Computed values

With r2SCAN+U shifted to the HSE06 gap, we obtain for Na<sub>2</sub>ScCrF<sub>8</sub> (Cmmm) a refractive index at 589 nm (along a) of 1.49, a refractive index at 589 nm (along b) of 1.41 and a refractive index at 589 nm (along c) of 1.47.

Calculations on Ba<sub>5</sub>Er<sub>2</sub>Al<sub>2</sub>ZrO<sub>13</sub> (P6<sub>3</sub>/mmc) with r2SCAN shifted to the HSE06 gap yield a refractive index at 589 nm (across c) of 1.88 and a refractive index at 589 nm (along c) of 1.92.